DFT results

- titanium platinum germanide (TiPtGe) (space group P4_2/mmc): PBEsol+DMFT maximum long-time d-shell magnetic moment in the paramagnetic phase 0.168 μ_B, largest instantaneous d-shell moment m_inst 1.614 μ_B, QP mass enhancement 1.175
- intermetallic CoPt3Cu4 (space group C2/m): HSEsol calculated band-gap energy 0.0 eV
- intermetallic FePd2Ni5 (space group I4/mmm): PBEsol average DOS within approximately ±0.2 eV of the Fermi level 0.932 states/eV per atom, spin polarization near E_F -57.30 %, maximum site-projected spin moment 2.822 μ_B, E_MCA (positive: easy axis, negative: easy plane) -0.040 meV atom⁻¹, volumetric magnetocrystalline anisotropy K_mc (positive for easy axis, negative for easy plane) -0.550 MJ/m³, orbital magnetic moment μ_L of the most magnetic species 0.050 μ_B
- Cs2FeBrF6 (space group I4/mmm), +2.4% [110] uniaxial strain: r2SCAN average volume per atom 20 Å3/atom
- intermetallic Co3Ag3Cu (space group Cm): EAM (force field) lowest optical phonon frequency at Γ (imaginary shown as negative) 62.78 1/cm
- Sc5In3 (space group I4/mmm): MACE-MPA-0 (machine-learned potential) lowest optical phonon frequency at Γ (imaginary shown as negative) 83.30 1/cm
- ordered Mg0.5Zn0.5La2Ag (space group R-3m), +1% [0001] uniaxial strain: r2SCAN average DOS within approximately ±0.2 eV of the Fermi level 1.042 states/eV per atom, energy relative to the unstrained structure 0.544 meV atom⁻¹, uniaxial stress (+ tensile, − compressive) 0.632 GPa
- ordered Na2CuI2.5Cl0.5 (space group C2/m): SevenNet-l3i5 (machine-learned potential) average volume per atom 30 Å3/atom
- intermetallic Pt2In (space group P6_3/mmc), pressure: 10 GPa: r²SCAN+SOC average volume per atom 16 Å3/atom
- TlMgSbBr6 (space group P-31m): PBEsol (remark: doubtful: it relaxed to a cell whose proportions differ from the given one's by over 8%) m_e* 0.72 m0
- magnesium nickel oxide (MgNi2O3) (space group Cmmm): r2SCAN (remark: doubtful: it includes the strain energy of another functional's geometry) E_f -1.4 eV atom⁻¹
- VIr4Pd3 (space group I4/mmm): PBEsol C33 424.6 GPa, C44 169.3 GPa, Poisson's ratio (Voigt–Reuss–Hill average) 0.285, polycrystalline longitudinal sound velocity 5.387 km s⁻¹, transverse sound velocity v_t of the polycrystalline aggregate 2.952 km s⁻¹, Debye temperature (elastic) 406.5 K
- scandium zirconium nitride (Sc2Zr3N4) (space group P-3m1): vdW-DF3-opt1 average volume per atom 13 Å3/atom
- SrPdP2O6 (space group R3): rSCAN E_f -2.1 eV atom⁻¹
- titanium tantalum niobium carbide (Ti2Ta2Nb2C3) (space group C2/m): LDA calculated band-gap energy 0.0 eV
- KHCO3 (space group P-1): r2SCAN (remark: doubtful) orientationally averaged effective hole mass (harmonic average) 3.352 m0
- ScGeBiTe4, sheet, +0.75% biaxial strain in its plane: HSE06 mean distance to the closest neighbouring atom 2.959 Å, distance between the outermost atomic planes 10.55 Å, shortest Sc nearest-neighbour distance 2.856 Å, longest Sc–X distance (X = first-shell neighbor) 3.107 Å
- W4Ru2CoCu (space group Amm2), +2% uniaxial strain along [001]: PBEsol average DOS within approximately ±0.2 eV of the Fermi level 0.738 states/eV per atom, uniaxial stress (+ tensile, − compressive) 5.454 GPa
- C6H6N4O2 (space group P-1), -1.5% biaxial strain parallel to (001): r²SCAN+D3(BJ) energy relative to the unstrained structure 0.404 meV atom⁻¹, mean in-plane stress σ_∥ (positive = tensile) -0.456 GPa
- Cu2CdGeS2Se2 (space group C2): TASK m_e* 0.15 m0
- CeOI2 (space group R3m): MS0 (remark: doubtful: it includes the strain energy of another functional's geometry) E_f -2.2 eV atom⁻¹
- Cs3Rb2AuSbP (space group R3m): PBEsol orientationally averaged effective hole mass (harmonic average) 0.875 m0
- intermetallic Ti5Mo3 (space group P4/mmm), -1.5% [001] uniaxial strain: r2SCAN a-axis length 3.239 Å, unit-cell parameter c 12.35 Å, mass density 6.756 g/cm³, mean distance to the closest neighbouring atom 2.684 Å, shortest Ti nearest-neighbour distance 2.646 Å, longest Ti–X distance (X = first-shell neighbor) 3.255 Å
- CaPdPO6 (space group P312), -3.6% (0001) biaxial strain, out-of-plane dimension fixed: r2SCAN energy relative to the unstrained structure 43.02 meV atom⁻¹, mean in-plane stress σ_∥ (positive = tensile) -18.13 GPa